Simulation summary

Compound	Space group	Case	Method	Remark	Result
SiH₂Cl₂ on AlN(101̄0) with each top-layer Al capped by one F and each top-layer N by one H	-	coverage 1.08 per nm², reacted: split into SiH2FCl (with F from the surface, unbound) and Cl (on Al), 1 Si-Cl bond opened	r2SCAN+rVV10	not checked against measurements; other products may be lower	reactive adsorption energy E_ads vs. gas-phase adsorbate (more negative = stronger binding) -0.71 eV
the gas-phase dissociative ionization e⁻ + BCl2(hmds) → BCl(hmds)⁺ + Cl + 2 e⁻	-	hmds: bis(trimethylsilyl)amido	PBE0-D3(BJ)//ωB97X-D3(BJ)	not checked against measurements	thermochemical onset at 0 K 10.26 eV
Ge	-	defect pair of a substitutional In dopant and a substitutional S dopant, most stable geometry for each charge state	r2SCAN	-	lowest principal elastic dipole moment at charge +1 and E_F = E_v (positive sign: defect expands the lattice) 4.3 eV; intermediate principal component of the defect elastic dipole in charge state +1, Fermi energy at the valence-band maximum, positive for a defect that expands the host 5.8 eV; P_max(q = +1, E_F = E_VBM), largest eigenvalue of the elastic dipole tensor (positive = expansion) 5.8 eV
monoclinic HfO2	P21/c	F on O's site next to Sc on Hf's site, charge -1, spin 1/2, on the O site with 3 Hf at a mean 2.08 Å, about C1 symmetry, nucleus: Sc with 6 O at 2.05 to 2.31 Å and 1 F at 2.19 Å, part of the defect, 4.21 Å from the atom with the most spin	HSE06	transition-metal guests' couplings missed their lab check	a_iso(⁴⁵Sc) -0.16 MHz; anisotropic hyperfine constant b of ⁴⁵Sc (A∥ = a + 2b) -0.08 MHz
MgO(111) surface carrying 13.1 bridging OH groups per nm²	-	band of the bend of OH bonded to three Mg (the 2nd highest in wavenumber of 4 such; one mode per cell) at the reacting site after the step O-H* + Hf(NMe2)4 → O-Hf(NMe2)3* + HNMe2, slab model with a cell area of 0.9 nm²	r2SCAN+rVV10	not checked against measurements; the product may have lower forms	infrared intensity I_⊥ (per cell, field perpendicular to the surface plane) 0.3 km/mol
bare amorphous Al2O3	-	one impact of a neutral 25 eV Ar atom, incident along the normal, aimed at a point 0.1 Å from the highest atom, which is O, on a line that passes 0.10 Å from O at the top and 1.49 Å from Al 0.5 Å below the top, slab at 0 K, at the moment of the greatest force on the projectile	r2SCAN molecular dynamics	the total energy wasn't well conserved; one trajectory, not a mean; a learned potential made the glass	E_kin,proj 10.41 eV
a-In-Ga-O (cation ratio In:Ga = 3:1)	-	O atom (of a hydroxyl; neighbours In at 2.18 Å (which has 6 O), In at 2.20 Å (6 O), In at 2.24 Å (6 O); H at 1.022 Å; 1.02 Å from the defect) at interstitial H (charge +1; as a hydroxyl; nearest metals In at 2.4 Å, In at 2.4 Å, In at 2.8 Å, In at 2.9 Å and In at 2.9 Å)	LAK ΔSCF on r2SCAN geometries	a learned potential made the glass; without the cell's charged background, about 0.2 eV higher per unit of positive charge	ΔBE(O 1s) relative to the O mean in the defect-free film 1.28 eV
Al(CH3CH(CH2)CH3)Cp adsorbed on Al-terminated NiAl(100)	-	-	rev-vdW-DF2	this method missed its lab check; an adsorbate's ring lies on the surface, and has nearly left its metal; some starts fell apart, so it may be short-lived	ΔE_f (vs. Al(s), CH₄(g), H₂(g)) 5.99 eV
NiCl₂(ads) → NiCl(ads) + Cl(ads) on Al-terminated Ni₂Al₃(101̄1)	-	-	rev-vdW-DF2	this method puts whole depositions too far uphill	energy of reaction with all species adsorbed separately -0.26 eV
initially bare diamond(100), with symmetric dimers (2×1), after adsorbing 7.9 O per nm²	-	reaction H2O(g) → O(surface) + H2(g), 1.01 nm² cell	RPBE//r2SCAN+rVV10	r2SCAN+rVV10 missed its lab check on metals; a rebuilt layer, which a real surface needn't reach; r2SCAN+rVV10's magnetism here may be an artefact	cumulative average reaction energy up to this coverage, starting from zero -0.17 eV
4H-SiC	P6₃mc, No. 186	defect pair of B substituting for Si and Be substituting for Si, most stable geometry for each charge state	HSE06	not checked against measurements	ε(0/-1) − E_VBM at ΔV/V = -1.5% (hydrostatic) 0.301 eV; ε(0/-1) − E_VBM at ΔV/V = +1.5% (hydrostatic) 0.299 eV; CTL (0/-1) referenced to the valence band edge, -2% in-plane biaxial strain on (001) 0.304 eV; CTL (0/-1) referenced to the valence band edge, +2% in-plane biaxial strain on (001) 0.180 eV; thermodynamic transition level (0/-1) relative to the valence band maximum, uniaxial stress along [100] giving -1% strain, energetically preferred orientation 0.252 eV; thermodynamic transition level (0/-1) relative to the valence band maximum, uniaxial stress along [100] giving +1% strain, energetically preferred orientation 0.271 eV
gaseous W(CO)5	-	name: pentacarbonyltungsten	G0W0@ωB97X-D3(BJ)//ωB97X-D3(BJ)	not checked against measurements	binding energy of occupied level 13, counted from the highest, with levels of like energy grouped 34.8 eV
C penetration TS at ZrSi₂(021) (Si-terminated)	-	axes c < a < b, 1.6 C atoms/nm², between its most stable site up to 2.58 Å deep and that 2.58 to 5.16 Å deep	rev-vdW-DF2	-	Δr_max (host atoms) 0.28 angstrom; host strain energy E_strain 0.50 eV
amorphous multicomponent oxide with In, Ga and Zn cations in a mole ratio of 1:3:6	-	Ga atom (bonded to 4 O; 2.86 Å from the defect) at interstitial H (charge -1; as H on metal; nearest metals Zn at 1.7 Å, Zn at 1.7 Å, Ga at 2.9 Å, Zn at 3.1 Å and Ga at 3.4 Å)	r2SCAN	not checked against measurements; a learned potential made the glass; usually not the lowest form at this charge; without the cell's charged background, about 0.2 eV higher per unit of positive charge; with the core hole its sign may differ	Ga 1s binding energy shift in the initial-state approximation, relative to the Ga mean in the pristine film 0.00 eV; defect-induced initial-state shift in the Ga 1s binding energy of the same atom -0.02 eV
non-crystalline Ga₂O₃	-	O atom (of a hydroxyl; neighbours Ga at 1.85 Å (which has 5 O), Ga at 2.01 Å (6 O); H at 1.003 Å; 1.0 Å from the defect) at interstitial H (charge -1; as a hydroxyl; nearest metals Ga at 2.4 Å, Ga at 2.5 Å, Ga at 2.7 Å, Ga at 3.3 Å and Ga at 3.3 Å)	LAK ΔSCF on r2SCAN geometries	a learned potential made the glass; metals trap two of the electrons; includes a lasting rearrangement of the glass; without the cell's charged background, about 0.2 eV higher per unit of positive charge	ΔBE(O 1s) relative to the O mean in the defect-free film 0.49 eV
ZnO	-	defect pair of Cu substituting for Zn and Si substituting for Zn, most stable geometry for each charge state	DD-r2SCAN	not checked against measurements	lowest principal elastic dipole moment at charge +1 and E_F = E_v (positive sign: defect expands the lattice) -1.4 eV; intermediate principal component of the defect elastic dipole in charge state +1, Fermi energy at the valence-band maximum, positive for a defect that expands the host -0.1 eV; P_max(q = +1, E_F = E_VBM), largest eigenvalue of the elastic dipole tensor (positive = expansion) 1.9 eV
a-Ga-Zn-O (cation ratio Ga:Zn = 1:2)	-	O atom (bonded to 1 Ga and 3 Zn; 2.88 Å from the defect) at an O vacancy holding one H (charge +1; as H on metal; the missing O was bonded to 2 Ga and 1 Zn; nearest metals Zn at 1.9 Å, Ga at 2.0 Å, Ga at 2.4 Å, Zn at 3.2 Å and Ga at 3.3 Å)	HSE06 on r2SCAN geometries	such values missed their lab check; a learned potential made the glass	¹⁷O QCC (C_Q) -2.77 MHz
tetragonal (P42/nmc) Hf0.5Zr0.5O2 with Sr on 3.12% of the cation sites and W on 3.12% of the cation sites	-	stress-free, one quasi-random Hf15Zr15SrWO64 cell	r2SCAN+rVV10	this method missed its lab check; linear only in small fields	average low-frequency dielectric constant at constant strain 50.7; smallest principal component of the clamped static dielectric tensor 20.3; intermediate principal component of the static permittivity tensor (clamped) 54.7; highest principal static k value at fixed strain 77.3
gaseous Mo(SiH3O)2(acac)2	-	acac: acetylacetonate	r2SCAN-D4//ωB97X-D3(BJ)	the singlet is spin-contaminated, so the true gap may be twice this	spin-state splitting (singlet minus triplet) 36.6 kJ/mol
zircon-type HfSiO₄	-	Sn substituting for Hf, charge +1, spin 1/2, about C1 symmetry, nucleus: Hf with 8 O at 2.05 to 2.28 Å, 2.12 Å from the atom with the most spin	DD-PBE0 on HSE06 geometries	-	net spin within the atom's Voronoi cell -0.013 electrons
α-cristobalite SiO₂(101) surface with 2.4 OSi(CH3)3 and 2.4 OH groups per nm²	-	N atom (in a molecule with no bond to the surface; bonded to H and 2 C) of intact adsorbed imidazole, surface coverage 0.61 nm⁻²	PBEsol ΔSCF on r2SCAN+rVV10 geometries	its lab check passed, but had no case like this; one of several forms of this termination	E_B(N 1s) (adsorbate-free surface E_vac = 0, calibrated to one experimental line) 405.99 eV
a-In-Ga-O (cation ratio In:Ga = 2:1)	-	In atom (bonded to 7 O; to 6 O without the defect; 2.94 Å from the defect) at interstitial H (charge -1; as a hydroxyl; nearest metals In at 2.6 Å, In at 2.6 Å, Ga at 2.8 Å, Ga at 2.9 Å and In at 2.9 Å)	r2SCAN	such values missed their lab check, which had only other elements; a learned potential made the glass; it may ionize in a larger cell; metals trap two of the electrons, and in HSE06 such forms are almost never as stable as charge +1; includes a lasting rearrangement of the glass	¹¹⁵In quadrupole coupling C_Q (eQV_zz/h) -152 MHz; electric-field-gradient (EFG) asymmetry η 0.14
a single Pd adatom on Ag(100)	-	-	r2SCAN+rVV10	-	shortest adatom–Ag bond length at the saddle point of the hop with the lowest activation energy 2.56 angstrom; elevation above the unadsorbed surface's outermost atom at the activated state of the easiest hop 1.89 angstrom; atoms-in-molecules (AIM) charge at the saddle point of the minimum-barrier hop -0.17 e; absolute Hirshfeld spin moment of the adatom at the saddle point of the easiest hop 0.00 μ_B
2H-stacked WSe₂ (P63/mmc) in which chlorine substitutes for 2.08% of the selenium atoms (impurity density 6.7×10²⁰ cm⁻³)	-	layered bulk, periodic dopants (q = 0), undoped r2SCAN+rVV10 cell, w/o SOC	LAK on r2SCAN+rVV10 geometries	not checked against measurements	Cl character at the bottom of the conduction band 1.5 %; exchange splitting of the conduction band minimum (minority minus majority spin) 0.016 eV